Compound  Symmetry  Case  Functional  Result
GaZnTiZr  #119  -  r2SCAN+SOC  ΔE_f -0.41 eV/atom
Ga6Ca4O13  #217  using the Ca4Al6O13 cell parameters  GGA-PBEsol  calculated band gap 3.34 eV
Al2CuIrW2  #22  -  PET-OMAD-S (machine-learned potential)  volume 14.8 Å³ per atom
MgCdSSe  P3m1  at 2 GPa  GGA-PBEsol  volume 24.5 Å³ per atom